Calculated properties

Q: What does DFT (r2SCAN) give for Sb at infinite dilution in hexagonal molybdenum phosphide (remark: it replaces P)?
A: The strongest binding with a neighbouring vacancy is 1.07 eV.

Task: estimate the DFT (r2SCAN) result for Sn at infinite dilution in niobium monoxide in Pm-3m, cubic (remark: it replaces Nb).
Answer: strongest binding with a neighbouring vacancy 1.32 eV